Computed values

VHf$_2$Se$_4$Te$_2$ in P3m1 by r2SCAN+rVV10 -> magnetic moment 0.14 μB/atom
K$_2$RbSc$_3$Se$_6$ in Cm by GGA-PBEsol -> average volume per atom 25.9 Å3/atom
AlCuBe$_2$Te$_4$ in I$\bar{4}$2m by r²SCAN -> lowest zone-center optical phonon frequency (negative if imaginary) 79.72 1/cm, one-third of the trace of the high-frequency dielectric tensor 7.648, isotropically averaged refractive index n(λ → ∞) 2.766, n$_e$ − n$_o$ 0.006
CuPtCaSr in F$\bar{4}$3m by r²SCAN -> volumetric mass density 6.888 g/cm^3, mean nearest-neighbor separation 3.116 Å, cell parameter a 7.195 Å, Cu-site bond length averaged over the 8 nearest neighbours 3.116 Å
Ni$_4$TiZrSi$_4$ in Cmmm by r²SCAN -> ΔH$_f$ -0.74 eV/atom
Rb2TeO3 in P321, -0.75% biaxial strain in the (0001) plane by HSE06+BSE -> binding energy E$_b$ of the lowest-energy direct exciton 1.800 eV, energy of the lowest optically active exciton 3.428 eV, refractive index at 589 nm including excitonic effects 1.829
AuRbCsF$_6$ in Cm, +2% biaxial strain in the (010) plane by r²SCAN -> lowest zone-center optical phonon frequency (negative if imaginary) 52.79 1/cm
LaCd$_2$S$_3$ in P$\bar{3}$m1 by PET-OMat-S (machine-learned potential) (remark: doubtful: it relaxed to a cell whose proportions differ from the given one's by over 8%) -> ΔH$_f$ -1.02 eV/atom
Ta$_2$Li$_2$SeS$_3$ in P3m1, +1.5% uniaxial strain along [1-100] by GGA-PBEsol -> static ε$_r$ 14.8
Ni$_2$CuSi in P4/mmm by r²SCAN -> volumetric mass density 8.076 g/cm^3, mean nearest-neighbor separation 2.456 Å, cell parameter a 3.567 Å, unit-cell edge length c 3.378 Å, Cu-site bond length averaged over the 12 nearest neighbours 2.478 Å
SnIn$_2$S in I$\bar{4}$2d, -0.75% biaxial strain in the (001) plane by r²SCAN -> lowest zone-center optical phonon frequency (negative if imaginary) 41.90 1/cm
eta-AuSn4 in Ccce, +1.6% biaxial strain in the (001) plane, other dimensions held by r²SCAN -> density of states within about 0.2 eV of the Fermi energy 0.430 states/eV per atom, strain energy 5.617 meV per atom, ⟨σ$_∥$⟩ (tension positive) 1.981 GPa
BaMgOPo in P63mc, +3% biaxial strain in the (0001) plane, other dimensions held by r2SCAN+D4 -> strain energy 15.86 meV per atom, ⟨σ$_∥$⟩ (tension positive) 2.782 GPa
Zn$_3$PdNi$_2$Sc$_6$ in Cmmm by MACE-MPA-0 (machine-learned potential) -> ΔH$_f$ -0.50 eV/atom
PbV$_2$ in I4/mmm, on the lattice of Ta2Pb by r²SCAN -> mean nearest-neighbor separation 2.783 Å, V-site bond length averaged over the 14 nearest neighbours 3.149 Å
Pt$_2$CdMgO$_6$ in R3, on the lattice of MgZnPt2O6 by r²SCAN (remark: without LO-TO splitting) -> highest phonon wavenumber at q = 0 (without LO–TO splitting) 705 1/cm
AlGa$_5$P$_4$Sb$_2$ in Pmm2, +1.5% biaxial strain in the (001) plane by r²SCAN -> strain energy 3.898 meV per atom, ⟨σ$_∥$⟩ (tension positive) 1.784 GPa
ZnAgMg in P$\bar{6}$m2 by HSE -> lowest zone-center optical phonon frequency (negative if imaginary) 42.79 1/cm
Mg$_4$CdS$_4$Se in I$\bar{4}$m2, -1.5% biaxial strain in the (110) plane by PET-OMat-S (machine-learned potential) -> average volume per atom 24.2 Å3/atom
NiIrSi in P4$_2$/mmc by r²SCAN -> lowest zone-center optical phonon frequency (negative if imaginary) 129.5 1/cm, basal-plane ρ$_e$-ph at room temperature 5.487 uOhm cm, phonon-limited resistivity along the c axis at room temperature 8.212 uOhm cm, λ 0.203, electron mean free path at room temperature 18.06 nm
La$_2$O$_3$ in R$\bar{3}$ by HSE06+BSE -> refractive index at 589 nm including excitonic effects 2.096; vs expt.: La2O3 (P-3m1): refractive index = 1.89 (at 2000 nm)
Al$_3$Ag$_4$ in Immm, +2% biaxial strain in the (001) plane, other dimensions held by vdW-DF-cx -> density of states within about 0.2 eV of the Fermi energy 0.283 states/eV per atom
TiCs$_2$Br$_4$Cl$_2$ in I4/mmm by optB88-vdW -> lowest zone-center optical phonon frequency (negative if imaginary) 41.47 1/cm
PbMgLi$_2$Se$_4$ in I$\bar{4}$ by DD-r2SCANH -> calculated E$_{gap}$ 2.29 eV
NiCoIn$_2$Sb$_2$ in R3m, -1% biaxial strain in the (10-10) plane by r2SCAN+rVV10 -> density of states within about 0.2 eV of the Fermi energy 0.283 states/eV per atom, strain energy 2.032 meV per atom, ⟨σ$_∥$⟩ (tension positive) -1.700 GPa
FeNbO4 in Pnc2, on the lattice of ScNbO4 by r²SCAN -> lowest zone-center optical phonon frequency (negative if imaginary) 78.92 1/cm
CuPt$_7$ in Fm$\bar{3}$m by DFT-LDA (remark: doubtful: it includes the strain energy of another functional's geometry) -> ΔH$_f$ -0.04 eV/atom
BaSiF$_6$ in Fm$\bar{3}$m by r²SCAN -> volumetric mass density 2.951 g/cm^3, mean nearest-neighbor separation 1.806 Å, cell parameter a 8.567 Å, Ba-site bond length averaged over the 6 nearest neighbours 2.590 Å; vs expt.: BaSiF6 (R-3m): density = 4.279 g/cm³ (288 K)
Ni$_2$TiSi$_2$ in Fmmm by AM05 -> density of states within about 0.4 eV of the Fermi energy 0.672 states/eV per atom
SnGe in P$\bar{3}$m1, at 2 GPa by r²SCAN (remark: without LO-TO splitting) -> highest phonon wavenumber at q = 0 (without LO–TO splitting) 247 1/cm
NiK$_2$Sr$_2$O$_2$Se$_2$ in I4/mmm by PET-OMat-S (machine-learned potential) (remark: without LO-TO splitting) -> highest phonon wavenumber at q = 0 (without LO–TO splitting) 369 1/cm
Al$_3$P$_2$As in I$\bar{4}$m2, +1% biaxial strain in the (001) plane by HSE -> calculated direct band gap 2.584 eV